Simulation summary

We ran PBEsol on WFe₂Ni [No. 123] (-1.6% (001) biaxial strain) and found that its magnetic moment per atom is 0.41 μB per atom.
When BaMgCu [P4/nmm] is calculated with r2SCAN, the volume is 30.3 Å³/atom.
When CHN [I4mm] (at 2 GPa) is calculated with r2SCAN+D3(BJ), the threshold energy for strong absorption (10 per micrometer) is 6.622 eV, the spectral reflectance at 589 nm is 6.795 %, the optical constant n at 589 nm is 1.705, the optical constant k at λ = 589 nm is 0.000, the optical constant n at 193 nm is 2.320 and the optical constant k at λ = 193 nm is 0.015.
When Sc₈Ru₆CoRh [No. 65] (+4.5% uniaxial strain parallel to [010]) is calculated with PET-OMAD-S (machine-learned potential), the strain energy E_s is 17.74 meV atom⁻¹ and the uniaxial stress (+ tensile, − compressive) is 7.918 GPa.
We ran HSE06+D3 on C₄H₄Cl₂HgN₂O [No. 14] (at a pressure of 6 GPa) (remark: doubtful: two programs disagree under rVV10) and found that its conduction-band effective mass is 1.36 mₑ.
We ran MACE-MPA-0 (machine-learned potential) on TiNbSi4 [F222] (-3.6% uniaxial strain along [010]) and found that its volume is 14.1 Å³/atom.
When Sr3MgFe2O9 [P-3m1] (-1.5% biaxial strain in the (0001) plane) is calculated with LAK, the harmonic mean of the directional hole effective masses is 1.227 mₑ and the maximum local spin moment is 2.588 μ_B.
We ran r2SCAN on AuCuFe₂O₄ [No. 187] (ε_biax = +2.4% in the (0001) plane, all other strains zero) and found that its magnetic moment per atom is 1.25 μB per atom.
When Ag₇In [No. 69] is calculated with MACE-MPA-0 (machine-learned potential), the lowest zone-center optical phonon frequency (negative if imaginary) is 62.10 1/cm.
When Sr₃RhC₃P₂N [No. 6] is calculated with PBEsol, the volume is 20.4 Å³/atom.
When Sn₂Ge₃Se₅ [No. 71] (+3% (001) biaxial strain) is calculated with r2SCAN, the strain energy E_s is 14.85 meV atom⁻¹ and the mean in-plane stress (negative in compression) is 3.208 GPa.
When FeNiCu₂ [No. 119] is calculated with EAM (force field), the elastic stiffness c44 is 91.00 GPa, the VRH Poisson's ratio is 0.328, the polycrystalline longitudinal sound velocity is 4.837 km/s, the transverse wave speed c_T in a polycrystalline solid is 2.449 km/s and the Debye temperature (elastic) is 360.4 K.